Ca2Y3Bi3 (P6_3/mcm, no. 193) by r²SCAN+rVV10 -> calculated E_g 0.0 eV